Within Boltzmann equation in PET-MAD, on a structure that the potential relaxed and DFT didn't, HgSO4 [Pmn21] (temperature: 200) is found to have a mean lattice thermal conductivity at 200 K by the Boltzmann equation in a learned potential of 1.29 W/(m K), a lattice thermal conductivity in its best direction at 200 K by the Boltzmann equation in a learned potential of 1.48 W/(m K), a lattice thermal conductivity in its worst direction at 200 K by the Boltzmann equation in a learned potential of 1.18 W/(m K), a ratio of the best direction's lattice thermal conductivity to the worst's at 200 K by the Boltzmann equation in a learned potential of 1.25, a mean lattice thermal conductivity with one isotope of each element at 200 K by the Boltzmann equation in a learned potential of 1.29 W/(m K) and a mean width of the phonons, as a share of their frequency, at 200 K by the Boltzmann equation in a learned potential of 6.8 %.